Computed values

crystal  symmetry  case  method  remark  pair association energy (negative favors association) [eV]
PdW15  Cmmm  pair in the middle configuration  HISS  doubtful: it includes the strain energy of another functional's geometry  -0.020
La6Cu3Zn10In2Ga9  P2  close dopant pair  DFT (LDA)  doubtful: it includes the strain energy of another functional's geometry  0.097
In7GeN6As2  P1  close pair  SevenNet-0 (machine-learned potential)  -  -0.236
Mg2Ag4Ga2OF13  P1  close pair  DFT-PBEsol  doubtful: the reference from which the result counts may be unsound  0.304
Ta2W4PS9Se2  P1  close dopant pair  OFR2  doubtful: it includes the strain energy of another functional's geometry  -0.743
ordered Li5GaSe0.5S3.5  Pm  well-separated dopants  OFR2  doubtful: it includes the strain energy of another functional's geometry  -0.009
PdPt11Te6  Cm  pair in the middle configuration  DFT-PBEsol  doubtful: the cells may differ in a second way, such as a distortion that only some of them made, so their differences needn't come from the stated change  0.204
Sn2Pb19S15Se6  Cm  well-separated dopants  CHGNet 0.3.0 (machine-learned potential)  -  0.009
In7FeP8  Fmm2  close dopant pair  DFT-PBEsol  doubtful: the cells may be in different spin or electronic states, so their differences needn't come from the stated change  -0.442
K8BC7  P1  middle pair  r²SCAN+rVV10  doubtful: it includes the strain energy of another functional's geometry  -0.005
Fe5AgGe2  Pn-3m  far pair  optB86b-vdW  doubtful: it includes the strain energy of another functional's geometry  0.412
Ta6GeSe11  P31m  pair in the middle configuration  SG4  doubtful: it includes the strain energy of another functional's geometry  -0.431
Mg3Ti5BiO15  P1  close dopant pair  OFR2  doubtful: it includes the strain energy of another functional's geometry  -0.642
AgAu5Zn3Ga6  P31m  pair in the middle configuration  r²SCAN+SOC  doubtful: it includes the strain energy of another functional's geometry  -0.021
Zn25Fe2Se27  I-4m2  pair in the middle configuration  DFT-r2SCAN  doubtful: the cells may differ in a second way, such as a distortion that only some of them made, so their differences needn't come from the stated change  -0.354
Ca4Pt8Al5GaSi2  Cmm2  far pair  DFT (LDA)  doubtful: it includes the strain energy of another functional's geometry  0.003
Ta7GeCo4  Cm  middle pair  r²SCAN+SOC  -  -0.266
YZr5Ti6Ir6  Cm  pair in the middle configuration  DFT-r2SCAN  doubtful: the cell, or its vacuum, may be too small for this result  -0.017
Mg25Sn2Te27  Imm2  pair in the middle configuration  DFT-PBEsol  -  -0.050
Au2SiSb5Se6  Cm  well-separated dopants  DFT-r2SCAN  doubtful: it includes the strain energy of another functional's geometry  0.153
AlIn8As9  Cm  pair in the middle configuration  PET-OMAD-S (machine-learned potential)  -  -0.041
Nb9Ni2Pt16  C2/m  far pair  r²SCAN+SOC  doubtful: it includes the strain energy of another functional's geometry  0.002
Ta8CaPd7  Cm  pair in the middle configuration  PET-OMat-S (machine-learned potential)  -  -0.146
Rb5SrK2Zn4Ge4  P1  pair in the middle configuration  DFT-PBEsol  doubtful: the reference from which the result counts may be unsound  -0.152